First-principles data

When triclinic C<sub>20</sub>H<sub>14</sub>N<sub>2</sub>O<sub>8</sub> (P-1) is calculated with r²SCAN+rVV10, the effective electron mass at 2° to the a direction is 5.0 m_e and the electron effective mass m<sub>e</sub>* at 8° from c is 16 m_e.
We ran r²SCAN+rVV10 on tetragonal Tl<sub>2</sub>UOF<sub>5</sub> (I4mm) and found that its closest U–O contact distance is 1.88 angstrom, its closest U–F contact distance is 2.12 angstrom and its closest Tl–F contact distance is 3.04 angstrom.
We ran DFT (r2SCAN) on monoclinic potassium uranium plutonium nitride (K<sub>2</sub>UPuN<sub>4</sub>) (P2/m) and found that its electron effective mass m<sub>e</sub>* along the a direction is 5.6 m_e, its effective mass of electrons along the crystallographic b axis is 6.6 m_e and its conduction-band effective mass normal to the (001) plane is 31 m_e.
When Sc4PS3 (I4/mmm) is calculated with DFT (r2SCAN), the interband imaginary permittivity ε″ at 3 eV is 3.4 and the interband imaginary permittivity ε″ at 5 eV is 6.7.
When tetragonal SrCaFe<sub>2</sub>As<sub>2</sub>F<sub>2</sub> (P4mm) is calculated with DFT (r2SCAN), the conduction-band density-of-states effective mass is 3.7 m_e, the N<sub>c</sub> at room temperature is 1.8e+20 cm⁻³, the separation between the lowest conduction band and the next one of the same spin is 0.01 eV, the m<sub>h</sub>* is 0.77 m_e, the valence-band density-of-states effective mass is 1.8 m_e and the N<sub>V</sub> (300 K) is 6.1e+19 cm⁻³.
We ran DFT (r2SCAN) on orthorhombic Hf-Ti-Pt compound HfTi<sub>5</sub>Pt<sub>6</sub> (Cmmm) and found that its partial DOS of Hf 5d states at E<sub>F</sub> per eV and Hf atom is 0.56, its partial DOS of Ti 3d states at E<sub>F</sub> per eV and Ti atom is 0.86 and its partial DOS of Pt 5d states at E<sub>F</sub> per eV and Pt atom is 0.22.
When Ti4CuC2 (Cmcm) is calculated with DFT (r2SCAN), the compression modulus is 184 GPa.
When monoclinic thallium beryllium bromide (Tl<sub>2</sub>BeBr<sub>4</sub>) (P2<sub>1</sub>/m) is calculated with r²SCAN+rVV10, the compression modulus is 18 GPa.
When Rb3Y(AsO4)2 (P-3m1) is calculated with DFT (r2SCAN), the m<sub>e</sub>* in the ab plane is 0.45 m_e and the m<sub>e</sub>* along c is 0.49 m_e.
When cubic Ta-Fe-In compound TaFe<sub>4</sub>In (F-43m) is calculated with DFT (r2SCAN), the real part of the dielectric constant at a wavelength of 633 nm is 2.7 and the imaginary part of the dielectric function at 633 nm is 22.
When monoclinic sodium tetrachlorobismuthate (C2/c) is calculated with r²SCAN+rVV10, the energy separation between the two highest valence bands is 0.00 eV.
When monoclinic rubidium lithium neptunium chloride (RbLiNpCl<sub>5</sub>) (C2/c) is calculated with r²SCAN+rVV10, the average volume per atom is 30.5 Å^3/atom.
We ran r²SCAN + SOC on Sr3ZrTi2O9 (C2/m) and found that its SOC-induced valence-band spin splitting is 0.00 meV, its spin-splitting parameter α of the valence band is 0.00 eV Å, its energy separation of the spin-split conduction bands is 0.00 meV and its CB spin-splitting coefficient α is 0.00 eV Å.
When tetragonal zirconium bismuth antimonide (Zr<sub>2</sub>BiSb<sub>2</sub>) (P4/mbm) is calculated with DFT (r2SCAN), the interband imaginary permittivity ε″ at 0.5 eV is 42, the interband imaginary permittivity ε″ at 0.75 eV is 33, the interband imaginary permittivity ε″ at 1 eV is 30, the interband imaginary permittivity ε″ at 1.25 eV is 25, the interband imaginary permittivity ε″ at 1.5 eV is 23 and the interband imaginary permittivity ε″ at 2 eV is 19.
We ran DFT (r2SCAN) on hexagonal barium strontium ruthenium oxide (Ba<sub>4</sub>SrRu<sub>3</sub>O<sub>12</sub>) (P6<sub>3</sub>mc) and found that its m<sub>e</sub>* in the ab plane is 9.5 m_e and its m<sub>e</sub>* along c is 13 m_e.
When monoclinic La-Co-Pd compound La<sub>6</sub>CoPd<sub>2</sub> (P2<sub>1</sub>/c) is calculated with DFT (r2SCAN), the average volume per atom is 30.5 Å^3/atom.